DFT results

A neutral missing Ti atom (site 1 of 4) in Mo3Ti5C2N2 (C2) (simulation box of 36 atoms) was studied in r2SCAN, where its density of states within about 0.4 eV of the Fermi level equals 0.507 states/eV per atom.

Within PBEsol, Mn3Sn2S2 (manganese tin sulfide) (R-3m) is found to have a lattice constant a of 5.330 Å and a lattice constant c of 13.49 Å.

Within PBEsol, ZrHfCN (I-4m2) is found to have a density of states within about 0.2 eV of the Fermi level of 0.231 states/eV per atom, a shear modulus (Hill average) of 193.9 GPa, a Young's modulus (Hill average) of 466.3 GPa, an elastic constant C11 of 567.5 GPa, an elastic constant C12 of 109.9 GPa and an elastic constant C13 of 106.2 GPa.

The (100) facet of Ti-V-Ir compound Ti4VIr3 (I4/mmm) (8.7 Å slab) was studied in PBEsol, where its density of states within about 0.2 eV of the Fermi level equals 0.857 states/eV per atom, its spin polarisation near the Fermi level equals -3.34 % and its largest spin moment on one atom equals 2.071 μB.

The (010) facet of CsInBr3 (cesium indium bromide) (P-1) (22.5 Å slab) was studied in PBEsol, where its ionization potential equals 5.8 eV.

A neutral missing Ti atom in Ti3Zr3GeSi2 (P31m) (27-site supercell, all Δμ = 0 relative to the elemental phases) was studied in PET-MAD-S 1.6 (machine-learned potential), where its defect formation energy equals 2.2 eV.

The (100) facet of InGaTe3 (indium gallium telluride) (C2) (6.4 Å slab) was studied in MACE-MPA-0 (machine-learned potential), where its surface energy equals 0.2 J/m².

Within HSE06, the (010) facet of Ca-Mg-Zn compound CaMg3Zn (P2_1/m) (8.5 Å slab) (remark: doubtful: it includes the strain energy of another functional's geometry) is found to have a surface energy of 0.7 J/m².

Within rVV10, CrF5 (chromium fluoride) (C2/c) is found to have a largest spin moment on one atom of 0.827 μB.

The (11-20) facet of Ba-Ca-Pt-Ga compound BaCaPt2Ga2 (P-3m1) (6.6 Å slab) was studied in HSE06 (remark: doubtful), where its density of states within about 0.2 eV of the Fermi level equals 0.401 states/eV per atom.

The (010) facet of Ir-Ni compound IrNi5 (Amm2) (6.4 Å slab) was studied in LDA (remark: doubtful: it includes the strain energy of another functional's geometry), where its surface energy equals 3.3 J/m².

A substitutional Sb impurity at the S site (site 1 of 4) in 6R-TaS2 (1 of 16 replaced) was studied in r2SCAN+rVV10 (remark: doubtful: the cells may differ in a second way, such as a distortion that only some of them made, so their differences needn't come from the stated change), where its substitution energy equals 2.3 eV.

A (010) film of Ba-Ir-Sn compound BaIr2Sn2 (thickness: approx. 12 Å, indexing: ordered cell) was studied in PBEsol, where its lattice constant a equals 6.317 Å, its lattice constant b equals 7.473 Å, its mean distance to the nearest neighbour equals 2.755 Å and its height between the outermost atoms equals 10.03 Å.

Within PBEsol+DMFT, a (001) film of FeF2 (iron fluoride) (~10 Å thick) (remark: not the ground state) is found to have a largest lasting moment of a d shell in the paramagnet of 3.911 μB and a largest instantaneous moment of a d shell of 3.925 μB.

Within HSE06, the Sr-Ag-Zn compound Sr2AgZn (P4/mmm) (remark: doubtful: it includes the strain energy of another functional's geometry) is found to have an energy of formation of -0.2 eV per atom.

Within LAK, a sheet of InSiS3 is found to have an electron affinity of 4.2 eV.